crystal & symmetry & case & theory & remark & largest shift of a host atom [Å] \\
\hline
Ca3Cu8Ga3 & P-1 & neutral Ca vacancy (4-fold site), 28-atom cell & DFT-PBEsol & - & 0.220 \\
orthorhombic YTa$_2$N$_4$ & Cmcm & neutral C interstitial, 42-site supercell & DFT-r2SCAN & - & 0.733 \\
monoclinic La$_2$ZnGa$_2$ & C2/m & neutral H interstitial, 30-site supercell & DFT-r2SCAN & - & 0.172 \\
trigonal CoCu$_3$In$_6$ & P3m1 & neutral Cu self-interstitial, 30-site supercell & DFT-r2SCAN & - & 0.356 \\
triclinic GaAl$_2$N$_2$As & P1 & neutral missing Al atom (next to 1 N), 24-site supercell & DFT-r2SCAN & - & 0.448 \\
Zn6SSe2Te3 & P3m1 & neutral Zn interstitial, 36-atom cell & DFT-r2SCAN & - & 1.057 \\
tetragonal VPt$_2$Pd & P4/mmm & neutral N interstitial, 32-site supercell & DFT-r2SCAN & - & 0.157 \\
hexagonal TaVSi & P-62m & neutral H interstitial, 27-site supercell & DFT-r2SCAN & - & 0.070 \\
Au2AgCuIn2 & P-4m2 & neutral H interstitial, 24-atom cell & DFT-r2SCAN & - & 0.247 \\
hexagonal Mg$_3$Ir$_2$RhSn$_3$ & P-62m & neutral Rh self-interstitial, 27-site supercell & DFT-r2SCAN & - & 0.779 \\
rhombohedral AgAl$_6$ & R-3m & neutral Al self-interstitial, 28-site supercell & DFT-r2SCAN & - & 0.721 \\
trigonal Ta$_4$Nb$_2$C$_3$ & P31m & neutral N interstitial, 27-site supercell & DFT-r2SCAN & - & 0.155 \\
Ta7Mo & R-3m & neutral Ta vacancy (next to 14 Ta), 32-atom cell & DFT-r2SCAN & - & 0.159 \\
triclinic RaGa$_2$SiSe$_6$ & P1 & neutral H interstitial, 30-site supercell & DFT-r2SCAN & - & 0.209 \\
orthorhombic Y$_2$PtPd$_5$ & Pbam & neutral Kr interstitial, 32-site supercell & DFT-PBEsol & - & 1.286 \\
tetragonal Ag$_{15}$InSn$_4$ & P4/mmm & neutral In self-interstitial, 40-site supercell & DFT-r2SCAN & doubtful: the cell, or its vacuum, may be too small for this result & 1.426 \\
hexagonal Ta$_5$C$_2$N$_3$ & P-6m2 & neutral N self-interstitial, 40-site supercell & DFT-r2SCAN & - & 1.953 \\
Hf2Pt2S3Se5 & P3m1 & neutral O interstitial, 48-atom cell & r2SCAN+D3(BJ) & - & 1.270 \\
orthorhombic ordered In$_{0.5}$Ga$_{0.5}$P$_{0.75}$As$_{0.25}$ & Fmm2 & neutral As self-interstitial, 32-site supercell & DFT-r2SCAN & - & 1.148 \\
orthorhombic Mg$_4$La$_2$IrCu & Amm2 & neutral Ir self-interstitial, 24-site supercell & DFT-r2SCAN & - & 3.616 \\
monoclinic CsAgAu$_2$Se$_2$ & C2/m & neutral Au-on-Ag antisite defect, 36-site supercell & DFT-r2SCAN & - & 0.100 \\
CaPd4Al6 & P-6m2 & neutral Pd interstitial, 33-atom cell & DFT-r2SCAN & - & 0.469 \\
trigonal CaInVF$_6$ & P312 & neutral Ca self-interstitial, 27-site supercell & DFT-PBEsol & - & 0.332 \\
orthorhombic Ba$_2$Rh$_5$Ge$_4$ & Fmmm & neutral N interstitial, 33-site supercell & DFT-r2SCAN & - & 0.198 \\